Simulation summary

At the r²SCAN+rVV10 shifted to the HSE06 gap level, rhombohedral FrGdSe$_2$ in R-3m, #166 shows a computed energy difference ΔE (absorption onset minus band gap) of 0.50 eV, an absorption threshold for vertical transitions at α = 10 μm⁻¹ of 3.24 eV, an absorption coefficient at 589 nm from direct transitions of 0.00 per μm and an ideal solar cell efficiency for a 0.5 μm thick absorber with direct absorption only of 4.3 %.
At the r²SCAN shifted to the HSE06 gap level, monoclinic Na$_2$RuO$_4$ in P2$_1$/c, #14 shows a computed energy difference ΔE (absorption onset minus band gap) of 0.06 eV, an absorption threshold for vertical transitions at α = 10 μm⁻¹ of 2.76 eV, an absorption coefficient at 589 nm from direct transitions of 0.00 per μm and an ideal solar cell efficiency for a 0.5 μm thick absorber with direct absorption only of 10.7 %.
At the r²SCAN+U shifted to the HSE06 gap level, CrCmO4 in I4122 shows a computed energy difference ΔE (absorption onset minus band gap) of 0.33 eV, an absorption threshold for vertical transitions at α = 10 μm⁻¹ of 2.29 eV, an absorption coefficient at 589 nm from direct transitions of 0.00 per μm and an ideal solar cell efficiency for a 0.5 μm thick absorber with direct absorption only of 9.9 %.
According to r²SCAN shifted to the HSE06 gap, monoclinic RbCuPdS$_5$ in P2$_1$/m, #11 has a computed energy difference ΔE (absorption onset minus band gap) of 0.03 eV, an absorption threshold for vertical transitions at α = 10 μm⁻¹ of 2.10 eV, an absorption coefficient at 589 nm from direct transitions of 11 per μm and an ideal solar cell efficiency for a 0.5 μm thick absorber with direct absorption only of 21.3 %.
According to r²SCAN+rVV10 shifted to the HSE06 gap, triclinic C$_{10}$H$_{12}$N$_4$O$_2$SZn in P-1, #2 has a computed energy difference ΔE (absorption onset minus band gap) of 0.07 eV, an absorption threshold for vertical transitions at α = 10 μm⁻¹ of 3.10 eV, an absorption coefficient at 589 nm from direct transitions of 0.00 per μm and an ideal solar cell efficiency for a 0.5 μm thick absorber with direct absorption only of 5.1 %.
At the r²SCAN+rVV10 shifted to the HSE06 gap level, CsRb2NbTe4 in I-42m shows a computed energy difference ΔE (absorption onset minus band gap) of 0.05 eV, an absorption threshold for vertical transitions at α = 10 μm⁻¹ of 2.24 eV, an absorption coefficient at 589 nm from direct transitions of 7.5 per μm and an ideal solar cell efficiency for a 0.5 μm thick absorber with direct absorption only of 26.5 %.
According to r²SCAN shifted to the HSE06 gap with spin–orbit coupling, monoclinic BaBiAlS$_4$ in P2$_1$/m, #11 has a computed energy difference ΔE (absorption onset minus band gap) of 0.06 eV, an absorption threshold for vertical transitions at α = 10 μm⁻¹ of 2.60 eV, an absorption coefficient at 589 nm from direct transitions of 0.00 per μm and an ideal solar cell efficiency for a 0.5 μm thick absorber with direct absorption only of 13.4 %.
At the r²SCAN shifted to the HSE06 gap level, rhombohedral Rb$_2$NpTa$_3$O$_{12}$ in R-3m, #166 shows a computed energy difference ΔE (absorption onset minus band gap) of 0.84 eV, an absorption threshold for vertical transitions at α = 10 μm⁻¹ of 3.83 eV, an absorption coefficient at 589 nm from direct transitions of 0.00 per μm and an ideal solar cell efficiency for a 0.5 μm thick absorber with direct absorption only of 1.9 %.
At the r²SCAN+U shifted to the HSE06 gap level, Mn5SnO8 in P1 shows a computed energy difference ΔE (absorption onset minus band gap) of 0.20 eV, an absorption threshold for vertical transitions at α = 10 μm⁻¹ of 1.54 eV, an absorption coefficient at 589 nm from direct transitions of 11 per μm and an ideal solar cell efficiency for a 0.5 μm thick absorber with direct absorption only of 27.8 %.
At the r²SCAN+U shifted to the HSE06 gap level, monoclinic CsMn(PO$_4$)$_2$ in C2/m, #12 shows a computed energy difference ΔE (absorption onset minus band gap) of 0.00 eV, an absorption threshold for vertical transitions at α = 10 μm⁻¹ of 0.34 eV, an absorption coefficient at 589 nm from direct transitions of 3.5 per μm and an ideal solar cell efficiency for a 0.5 μm thick absorber with direct absorption only of 3.9 %.
At the r²SCAN+rVV10 shifted to the HSE06 gap level, monoclinic K$_2$ThSnTe$_4$ in P2/m, #10 shows a computed energy difference ΔE (absorption onset minus band gap) of 0.82 eV, an absorption threshold for vertical transitions at α = 10 μm⁻¹ of 2.36 eV, an absorption coefficient at 589 nm from direct transitions of 0.69 per μm and an ideal solar cell efficiency for a 0.5 μm thick absorber with direct absorption only of 13.4 %.
According to r²SCAN shifted to the HSE06 gap, HgGa4As4S in R3m has a computed energy difference ΔE (absorption onset minus band gap) of 0.10 eV, an absorption threshold for vertical transitions at α = 10 μm⁻¹ of 2.44 eV, an absorption coefficient at 589 nm from direct transitions of 6.1 per μm and an ideal solar cell efficiency for a 0.5 μm thick absorber with direct absorption only of 29.1 %.
At the r²SCAN shifted to the HSE06 gap level, orthorhombic Ba$_2$NbO$_3$N in Immm, #71 shows a computed energy difference ΔE (absorption onset minus band gap) of 0.01 eV, an absorption threshold for vertical transitions at α = 10 μm⁻¹ of 3.30 eV, an absorption coefficient at 589 nm from direct transitions of 1.4 per μm and an ideal solar cell efficiency for a 0.5 μm thick absorber with direct absorption only of 28.4 %.
At the r²SCAN+rVV10 shifted to the HSE06 gap level, RbKPdSe2 in Imm2 shows a computed energy difference ΔE (absorption onset minus band gap) of 0.72 eV, an absorption threshold for vertical transitions at α = 10 μm⁻¹ of 2.75 eV, an absorption coefficient at 589 nm from direct transitions of 0.00 per μm and an ideal solar cell efficiency for a 0.5 μm thick absorber with direct absorption only of 8.4 %.
According to r²SCAN shifted to the HSE06 gap, orthorhombic AgCrGeS$_3$ in Cmcm, #63 has a computed energy difference ΔE (absorption onset minus band gap) of 0.37 eV, an absorption threshold for vertical transitions at α = 10 μm⁻¹ of 1.98 eV, an absorption coefficient at 589 nm from direct transitions of 12 per μm and an ideal solar cell efficiency for a 0.5 μm thick absorber with direct absorption only of 20.2 %.
At the r²SCAN+U shifted to the HSE06 gap level, tetragonal SnVSbO$_6$ in P4$_2$nm, #102 shows a computed energy difference ΔE (absorption onset minus band gap) of 0.45 eV, an absorption threshold for vertical transitions at α = 10 μm⁻¹ of 4.85 eV, an absorption coefficient at 589 nm from direct transitions of 0.00 per μm and an ideal solar cell efficiency for a 0.5 μm thick absorber with direct absorption only of 3.1 %.
At the r²SCAN+U+rVV10 shifted to the HSE06 gap level, HgFeBr4 in P-42c shows a computed energy difference ΔE (absorption onset minus band gap) of 0.61 eV, an absorption threshold for vertical transitions at α = 10 μm⁻¹ of 3.33 eV, an absorption coefficient at 589 nm from direct transitions of 0.00 per μm and an ideal solar cell efficiency for a 0.5 μm thick absorber with direct absorption only of 6.4 %.
At the r²SCAN+rVV10 shifted to the HSE06 gap level, rhombohedral CsTlAg$_2$Br$_6$ in R3, #146 shows a computed energy difference ΔE (absorption onset minus band gap) of 0.26 eV, an absorption threshold for vertical transitions at α = 10 μm⁻¹ of 1.84 eV, an absorption coefficient at 589 nm from direct transitions of 3.4 per μm and an ideal solar cell efficiency for a 0.5 μm thick absorber with direct absorption only of 26.2 %.
According to r²SCAN+U+rVV10 shifted to the HSE06 gap, RbSrTiCl6 in Cc has a computed energy difference ΔE (absorption onset minus band gap) of 0.14 eV, an absorption threshold for vertical transitions at α = 10 μm⁻¹ of 4.71 eV, an absorption coefficient at 589 nm from direct transitions of 0.00 per μm and an ideal solar cell efficiency for a 0.5 μm thick absorber with direct absorption only of 2.4 %.
At the r²SCAN+rVV10 shifted to the HSE06 gap level, BaLi2GeTe4 in I-42m shows a computed energy difference ΔE (absorption onset minus band gap) of 1.22 eV, an absorption threshold for vertical transitions at α = 10 μm⁻¹ of 2.71 eV, an absorption coefficient at 589 nm from direct transitions of 1.0 per μm and an ideal solar cell efficiency for a 0.5 μm thick absorber with direct absorption only of 9.3 %.
According to r²SCAN shifted to the HSE06 gap, trigonal Ra$_3$SrBi$_2$O$_9$ in P-3m1, #164 has a computed energy difference ΔE (absorption onset minus band gap) of 0.43 eV, an absorption threshold for vertical transitions at α = 10 μm⁻¹ of 2.69 eV, an absorption coefficient at 589 nm from direct transitions of 5.0 per μm and an ideal solar cell efficiency for a 0.5 μm thick absorber with direct absorption only of 20.2 %.
At the r²SCAN+rVV10 shifted to the HSE06 gap level, tetragonal ZrOTe in P4/nmm, #129 shows a computed energy difference ΔE (absorption onset minus band gap) of 0.41 eV, an absorption threshold for vertical transitions at α = 10 μm⁻¹ of 1.97 eV, an absorption coefficient at 589 nm from direct transitions of 16 per μm and an ideal solar cell efficiency for a 0.5 μm thick absorber with direct absorption only of 21.6 %.
According to r²SCAN shifted to the HSE06 gap, tetragonal CaYON in P4/mmm, #123 has a computed energy difference ΔE (absorption onset minus band gap) of 0.01 eV, an absorption threshold for vertical transitions at α = 10 μm⁻¹ of 2.41 eV, an absorption coefficient at 589 nm from direct transitions of 5.2 per μm and an ideal solar cell efficiency for a 0.5 μm thick absorber with direct absorption only of 27.4 %.
At the r²SCAN+rVV10 shifted to the HSE06 gap level, orthorhombic V(SO$_4$)F$_3$ in Pbcn, #60 shows a computed energy difference ΔE (absorption onset minus band gap) of 0.08 eV, an absorption threshold for vertical transitions at α = 10 μm⁻¹ of 2.28 eV, an absorption coefficient at 589 nm from direct transitions of 1.2 per μm and an ideal solar cell efficiency for a 0.5 μm thick absorber with direct absorption only of 19.1 %.
At the r²SCAN+rVV10 shifted to the HSE06 gap level, tetragonal Cs$_2$AtBr$_7$ in I4/mmm, #139 shows a computed energy difference ΔE (absorption onset minus band gap) of 0.00 eV, an absorption threshold for vertical transitions at α = 10 μm⁻¹ of 2.25 eV, an absorption coefficient at 589 nm from direct transitions of 0.00 per μm and an ideal solar cell efficiency for a 0.5 μm thick absorber with direct absorption only of 17.5 %.
According to r²SCAN+U shifted to the HSE06 gap, NaLiTi2O4 in P1 has a computed energy difference ΔE (absorption onset minus band gap) of 0.69 eV, an absorption threshold for vertical transitions at α = 10 μm⁻¹ of 2.50 eV, an absorption coefficient at 589 nm from direct transitions of 0.13 per μm and an ideal solar cell efficiency for a 0.5 μm thick absorber with direct absorption only of 11.5 %.
At the r²SCAN shifted to the HSE06 gap level, rhombohedral Pb$_4$Sn$_3$WO$_{13}$ in R3m, #160 shows a computed energy difference ΔE (absorption onset minus band gap) of 0.75 eV, an absorption threshold for vertical transitions at α = 10 μm⁻¹ of 3.61 eV, an absorption coefficient at 589 nm from direct transitions of 0.00 per μm and an ideal solar cell efficiency for a 0.5 μm thick absorber with direct absorption only of 3.0 %.
At the r²SCAN+rVV10 shifted to the HSE06 gap level, Tl2H2Se in C2/m shows a computed energy difference ΔE (absorption onset minus band gap) of 0.70 eV, an absorption threshold for vertical transitions at α = 10 μm⁻¹ of 3.01 eV, an absorption coefficient at 589 nm from direct transitions of 3.4 per μm and an ideal solar cell efficiency for a 0.5 μm thick absorber with direct absorption only of 13.3 %.
At the r²SCAN+rVV10 shifted to the HSE06 gap level, orthorhombic Sr$_2$MgBi$_2$ in Cmc2$_1$, #36 shows a computed energy difference ΔE (absorption onset minus band gap) of 0.12 eV, an absorption threshold for vertical transitions at α = 10 μm⁻¹ of 1.98 eV, an absorption coefficient at 589 nm from direct transitions of 13 per μm and an ideal solar cell efficiency for a 0.5 μm thick absorber with direct absorption only of 28.2 %.
At the r²SCAN+rVV10 shifted to the HSE06 gap level, LiPtBr4 in P21/c shows a computed energy difference ΔE (absorption onset minus band gap) of 0.04 eV, an absorption threshold for vertical transitions at α = 10 μm⁻¹ of 1.77 eV, an absorption coefficient at 589 nm from direct transitions of 0.21 per μm and an ideal solar cell efficiency for a 0.5 μm thick absorber with direct absorption only of 24.6 %.
At the r²SCAN shifted to the HSE06 gap level, RbLiRuF6 in P312 shows a computed energy difference ΔE (absorption onset minus band gap) of 0.01 eV, an absorption threshold for vertical transitions at α = 10 μm⁻¹ of 6.54 eV, an absorption coefficient at 589 nm from direct transitions of 0.00 per μm and an ideal solar cell efficiency for a 0.5 μm thick absorber with direct absorption only of 2.2 %.
According to r²SCAN shifted to the HSE06 gap, trigonal CsOs(PO$_4$)$_2$ in P-3, #147 has a computed energy difference ΔE (absorption onset minus band gap) of 0.13 eV, an absorption threshold for vertical transitions at α = 10 μm⁻¹ of 2.93 eV, an absorption coefficient at 589 nm from direct transitions of 0.00 per μm and an ideal solar cell efficiency for a 0.5 μm thick absorber with direct absorption only of 12.1 %.